Computed values

monoclinic zirconia, Ni substitutional on Zr (NiZr), charge -2, spin 1, about C1 symmetry, nucleus: O with 3 Zr at 2.10 to 2.22 Å and 1 Ni at 2.27 Å, 2.27 Å from the atom with the most spin; DD-PBE0 on HSE06 geometries; ¹⁷O Fermi contact term: -10.9 MHz; anisotropic ¹⁷O hyperfine coupling constant b (A∥ = a + 2b): -3.08 MHz; ¹⁷O quadrupole coupling constant: -0.53 MHz; local spin population from Voronoi analysis: 0.028 electrons
monoclinic hafnium oxide, Pd substitutional on Hf (PdHf), charge -1, spin 1/2, about C1 symmetry, nucleus: O with 1 Pd at 1.97 Å and 2 Hf at 2.05 to 2.07 Å, 1.97 Å from the atom with the most spin; PBEsol on HSE06 geometries; ¹⁷O Fermi contact term: -8.05 MHz; anisotropic ¹⁷O hyperfine coupling constant b (A∥ = a + 2b): -4.01 MHz; ¹⁷O quadrupole coupling constant: -6.27 MHz; local spin population from Voronoi analysis: 0.021 electrons